{"formula": "the gas-phase dissociative ionization e⁻ + SnCl2(OiPr) → SnCl(OiPr)⁺ + Cl + 2 e⁻", "xc": "PBE0-D3(BJ)//ωB97X-D3(BJ)", "remark": "not checked against measurements", "thermodynamic threshold (T = 0 K) [eV]": 10.81}
{"formula": "reaction Pd(O2CH)(g) + e⁻ → Pd⁺(g) + O2CH(g) + 2e⁻", "xc": "B2GP-PLYP-D3(BJ)//ωB97X-D3(BJ)", "remark": "not checked against measurements", "thermodynamic threshold (T = 0 K) [eV]": 11.35}
{"formula": "the gas-phase dissociative ionization e⁻ + ZnPh → Zn⁺ + Ph + 2 e⁻", "xc": "PBE0-D3(BJ)//ωB97X-D3(BJ)", "remark": "not checked against measurements", "thermodynamic threshold (T = 0 K) [eV]": 10.35}
{"formula": "process Ru(O)H2(g) + e⁻ → RuH2(g) + O⁺(g) + 2e⁻", "xc": "r2SCAN-D4//ωB97X-D3(BJ)", "remark": "not checked against measurements", "thermodynamic threshold (T = 0 K) [eV]": 19.19}
{"formula": "the gas-phase dissociative ionization e⁻ + LuCl3 → LuCl2⁺ + Cl + 2 e⁻", "xc": "CCSD(T)//ωB97X-D3(BJ)", "remark": "not checked against measurements", "thermodynamic threshold (T = 0 K) [eV]": 12.12}
{"formula": "process InH2I(g) + e⁻ → InHI(g) + H⁺(g) + 2e⁻", "xc": "r2SCAN-D4//ωB97X-D3(BJ)", "remark": "not checked against measurements", "thermodynamic threshold (T = 0 K) [eV]": 16.35}
{"formula": "gas-phase dissociative ionization e⁻ + α-terpinene → C10H15 (SMILES C[C](C)C1=CC=C(C)CC1) + H⁺ + 2 e⁻", "case": "parent molecule: 1-isopropyl-4-methyl-1,3-cyclohexadiene", "xc": "ωB97M-V//ωB97X-D3(BJ)", "thermodynamic threshold (T = 0 K) [eV]": 16.74}
{"formula": "F-loss channel forming AsCl2⁻ in DEA to gaseous AsFCl2", "xc": "r2SCAN-D4//ωB97X-D3(BJ)", "remark": "not checked against measurements; a ground state's spin is unsure", "thermodynamic threshold (T = 0 K) [eV]": 2.89}